Computed values

DFT (PBEsol) run on diffusion of the Al interstitial or interstitialcy along the Σ5 (001) twist grain boundary in diamond-cubic Si, charge +1 (remark: not checked against measurements; no finite-size charge correction) finished: migration barrier along [310] = 1.30 eV, migration barrier along [-130] = 1.37 eV
DFT (r2SCAN) run on monoclinic HfO2 (P21/c), As migration by the interstitial mechanism, path: the lowest for long-range travel along one line, charge +3 (remark: not checked against measurements) finished: migration energy = 3.32 eV, pressure derivative of the migration barrier, dE_m/dP = 4.3 Å³, rate of change of the diffusion barrier with equibiaxial tensile strain in the (001) plane = -56 meV/%, strain derivative of the migration barrier for uniaxial stress along [100] (tensile strain positive) = -6 meV/%
PBEsol on r2SCAN geometries run on TiAlN2 (I41/amd), Au migration by the interstitial mechanism, an ordered alloy (remark: not checked against measurements) finished: migration energy along [100] = 1.71 eV, activation energy for migration in three dimensions = 1.98 eV, E_sol of Au at the highest saddle point (μ_Au = E_bulk) = 13.40 eV
DFT (r2SCAN) run on Al vacancy on Al-terminated D513 Cu2Al3(0001), ideal cut (remark: this method missed its lab check on pure metals' adatoms; another, rearranged cut of this plane is lower; this ideal face wouldn't be stable in equilibrium) finished: migration energy = 0.63 eV, activation energy for diffusion (formation + migration), stoichiometric crystal at 300 °C = 2.13 eV
DFT (r2SCAN) run on N3Ta4 (I4/mmm), tungsten interstitial migration, an ordered alloy (remark: not checked against measurements) finished: migration barrier within the (001) plane = 2.45 eV, activation energy for migration in three dimensions = 2.70 eV, E_sol of W at the highest saddle point (μ_W = E_bulk) = 11.68 eV
DFT (PBEsol) run on calcium monosilicide (Cmcm), Ca_Si-V_Si pair (remark: the same calculation in r2SCAN missed its lab check on diffusion in compounds; a lower path may exist) finished: migration barrier along the a axis = 2.89 eV, activation energy for diffusion along a (formation + migration), stoichiometric crystal at 300 °C = 6.76 eV, Em along b = 3.13 eV, activation energy Q for diffusion ∥ b, defect formation energy plus migration barrier, stoichiometric compound at 300 °C = 7.00 eV
DFT (r2SCAN) run on titanium mononitride (Fm-3m), vacancy-mediated silver diffusion, on Ti's site, paired with a vacancy of Ti (remark: not checked against measurements; activation energies built on it missed their lab check) finished: activation energy for migration in three dimensions = 3.34 eV, highest saddle-point energy for solute jumps, relative to the most stable solute–vacancy pair = 0.56 eV
DFT (r2SCAN) run on 2H-aluminum nitride, ruthenium interstitial migration, path: the lowest for long-range travel within one plane, charge +2 (remark: not checked against measurements) finished: migration energy = 3.18 eV
RPBE on r2SCAN geometries run on WSi2 (I4/mmm), Mg migration by the vacancy mechanism, on Si's site, paired with a vacancy of Si (remark: not checked against measurements; activation energies built on it missed their lab check) finished: migration barrier within the (001) plane = 0.72 eV, upper bound on the migration barrier for three-dimensional diffusion = 1.99 eV, highest saddle-point energy for solute jumps, relative to the most stable solute–vacancy pair = 0.38 eV
DFT (r2SCAN) run on diffusion of the Al vacancy in bulk Al3Sc (remark: this method missed its lab check) finished: Em = 1.05 eV
hybrid DFT (HSE06) run on diamond-cubic germanium, hydrogen interstitial migration, path: the lowest for long-range travel, charge -1 finished: migration energy = 0.60 eV
RPBE on r2SCAN geometries run on ditantalum nitride (P-31m), vacancy-mediated lithium diffusion, on Ta's site, paired with a vacancy of Ta (remark: not checked against measurements; activation energies built on it missed their lab check) finished: migration barrier within the (001) plane = 3.43 eV, upper bound on the migration barrier for three-dimensional diffusion = 3.85 eV, highest saddle-point energy for solute jumps, relative to the most stable solute–vacancy pair = 1.31 eV
DFT (r2SCAN) run on wurtzite GaN (P63mc), Cl migration by the interstitial mechanism, path: the lowest for long-range travel, charge +1 (remark: not checked against measurements) finished: migration energy = 1.02 eV
DFT (PBEsol) run on diffusion of the Al self-interstitial along the coincidence interface of Al3Sc(111) with N-terminated TiN(111), matched at 1:4 surface cells, rotated by 0°, TiN strained by -3.4% and -3.4% (remark: the same calculation in r2SCAN missed its lab check; an idealized interface) finished: migration barrier along [10-1] = 0.12 eV, migration barrier along [-12-1] = 0.12 eV, minimum migration barrier over directions, relative to the bulk value = 0.08 eV, migration barrier in the easiest direction minus the bulk's, plus the segregation energy = -0.51 eV
DFT (r2SCAN) run on β-Si3N4 (P63/m), Ti migration by the interstitial mechanism, path: the lowest for long-range travel along one line, charge +2 (remark: not checked against measurements) finished: migration energy = 0.69 eV, pressure derivative of the migration barrier, dE_m/dP = 0.1 Å³
DFT (PBEsol) run on diffusion of the Co self-interstitial along the coincidence interface of B20 CoSi(001) with N-terminated TiN(111), matched at 6:15 surface cells, rotated by 0°, TiN strained by 1.5% and -2.4% (remark: the same calculation in r2SCAN missed its lab check; an idealized interface; a path might leave an antisite behind; not relaxed in its magnetic state; may depend on the cell's width; the interface was relaxed in a higher electronic state) finished: migration barrier along [100] = 2.45 eV, migration barrier along [010] = 2.45 eV, minimum migration barrier over directions, relative to the bulk value = 1.16 eV, migration barrier in the easiest direction minus the bulk's, plus the segregation energy = -3.83 eV